DFT results

crystal & space group & theory & result \\
\hline
Mg₃Ni₆Si₂ & Im3̄m & DFT-r2SCAN & plasma frequency 4.02 eV; rms Fermi velocity 4.22 ×10⁵ m/s; resistivity times mean free path 14.0 ×10⁻¹⁶ Ω m² \\
Ag2TiV2Se6 & C2/m & DFT-r2SCAN & electrons per atom (filled shells, Se 4p) 4.7; band centre from the Fermi level (filled shells, Se 4p) -3.22 eV \\